{"formula": "CsRbNbCl6", "sg": "P-31c", "xc": "r²SCAN+rVV10", "unsigned quadrupole coupling constant (QCC) of Rb [MHz]": 8.23, "highest Rb NQR frequency [MHz]": 4.12, "zz component of the Nb electric-field-gradient tensor in its principal axis system [×10²¹ V/m²]": 14.7, "η of the EFG at Nb": 0.07, "unsigned quadrupole coupling constant (QCC) of Nb [MHz]": 114, "highest Nb NQR frequency [MHz]": 19.0}
{"formula": "Ba-Mg-Rh-Sn compound Ba2MgRh4Sn3", "sg": "P-4m2", "xc": "r²SCAN", "unsigned quadrupole coupling constant (QCC) of Mg [MHz]": 3.62, "highest Mg NQR frequency [MHz]": 1.09}
{"formula": "bismuth magnesium chromium oxide BiMgCrO5", "sg": "P2_1/c", "xc": "r²SCAN+U", "unsigned quadrupole coupling constant (QCC) of Mg [MHz]": 4.47, "highest Mg NQR frequency [MHz]": 1.29, "zz component of the Cr electric-field-gradient tensor in its principal axis system [×10²¹ V/m²]": -7.42, "η of the EFG at Cr": 0.34, "unsigned quadrupole coupling constant (QCC) of Cr [MHz]": 26.9, "highest Cr NQR frequency [MHz]": 13.7}
{"formula": "MoCoNi2", "sg": "Cmcm", "xc": "r²SCAN", "unsigned quadrupole coupling constant (QCC) of Co [MHz]": 18.2, "highest Co NQR frequency [MHz]": 3.88, "zz component of the Ni electric-field-gradient tensor in its principal axis system [×10²¹ V/m²]": 1.43, "η of the EFG at Ni": 0.87, "unsigned quadrupole coupling constant (QCC) of Ni [MHz]": 5.61, "highest Ni NQR frequency [MHz]": 3.14}
{"formula": "CaLaNiSi", "sg": "R3m", "xc": "r²SCAN+rVV10", "unsigned quadrupole coupling constant (QCC) of La [MHz]": 31.9, "highest La NQR frequency [MHz]": 6.84, "zz component of the Ni electric-field-gradient tensor in its principal axis system [×10²¹ V/m²]": 4.85, "η of the EFG at Ni": 0.00, "unsigned quadrupole coupling constant (QCC) of Ni [MHz]": 19.0, "highest Ni NQR frequency [MHz]": 9.50}
{"formula": "CaGa2Se4", "sg": "Cccm", "xc": "r²SCAN+rVV10", "unsigned quadrupole coupling constant (QCC) of Ga [MHz]": 9.99, "highest Ga NQR frequency [MHz]": 5.27}
{"formula": "CaCs2IBr3", "sg": "Immm", "xc": "r²SCAN+rVV10", "unsigned quadrupole coupling constant (QCC) of Ca [MHz]": 0.994, "highest Ca NQR frequency [MHz]": 0.202, "zz component of the I electric-field-gradient tensor in its principal axis system [×10²¹ V/m²]": 9.49, "η of the EFG at I": 0.28, "unsigned quadrupole coupling constant (QCC) of I [MHz]": 158, "highest I NQR frequency [MHz]": 46.7}
{"formula": "Ba-Ca-Au-Sn compound Ba2CaAu4Sn3", "sg": "P-4m2", "xc": "r²SCAN", "unsigned quadrupole coupling constant (QCC) of Ca [MHz]": 3.61, "highest Ca NQR frequency [MHz]": 0.774}
{"formula": "NH4GaF4", "sg": "I4/mcm", "xc": "r²SCAN+rVV10", "unsigned quadrupole coupling constant (QCC) of H [MHz]": 0.220, "highest H NQR frequency [MHz]": 0.168, "zz component of the Ga electric-field-gradient tensor in its principal axis system [×10²¹ V/m²]": -7.47, "η of the EFG at Ga": 0.00, "unsigned quadrupole coupling constant (QCC) of Ga [MHz]": 30.9, "highest Ga NQR frequency [MHz]": 15.4}
{"formula": "copper vanadium bromide Cu2VBr6", "sg": "C2/c", "xc": "r²SCAN+U+rVV10", "unsigned quadrupole coupling constant (QCC) of V [MHz]": 8.42, "highest V NQR frequency [MHz]": 1.80}
{"formula": "zirconium vanadium boride ZrV2B4", "sg": "Immm", "xc": "r²SCAN", "unsigned quadrupole coupling constant (QCC) of V [MHz]": 4.67, "highest V NQR frequency [MHz]": 0.959}
{"formula": "LiBF4", "sg": "P3_121", "xc": "r²SCAN", "unsigned quadrupole coupling constant (QCC) of B [MHz]": 0.024, "highest B NQR frequency [MHz]": 0.012}
{"formula": "Sc-Cu-Ga compound Sc2CuGa9", "sg": "P4/mmm", "xc": "r²SCAN", "unsigned quadrupole coupling constant (QCC) of Cu [MHz]": 2.36, "highest Cu NQR frequency [MHz]": 1.18}
{"formula": "lithium barium arsenide LiBaAs", "sg": "P-6m2", "xc": "r²SCAN+rVV10", "unsigned quadrupole coupling constant (QCC) of Ba [MHz]": 57.3, "highest Ba NQR frequency [MHz]": 28.7, "zz component of the As electric-field-gradient tensor in its principal axis system [×10²¹ V/m²]": 2.11, "η of the EFG at As": 0.00, "unsigned quadrupole coupling constant (QCC) of As [MHz]": 15.8, "highest As NQR frequency [MHz]": 7.92}
{"formula": "hafnium chromium boride Hf2CrB2", "sg": "P4/mbm", "xc": "r²SCAN", "unsigned quadrupole coupling constant (QCC) of Cr [MHz]": 17.0, "highest Cr NQR frequency [MHz]": 8.51, "zz component of the B electric-field-gradient tensor in its principal axis system [×10²¹ V/m²]": 0.10, "η of the EFG at B": 0.89, "unsigned quadrupole coupling constant (QCC) of B [MHz]": 0.098, "highest B NQR frequency [MHz]": 0.055}
{"formula": "LaRbGeSe4", "sg": "P2_1", "xc": "r²SCAN+rVV10", "unsigned quadrupole coupling constant (QCC) of La [MHz]": 33.0, "highest La NQR frequency [MHz]": 6.89, "zz component of the Ge electric-field-gradient tensor in its principal axis system [×10²¹ V/m²]": -2.20, "η of the EFG at Ge": 0.61, "unsigned quadrupole coupling constant (QCC) of Ge [MHz]": 10.4, "highest Ge NQR frequency [MHz]": 1.68}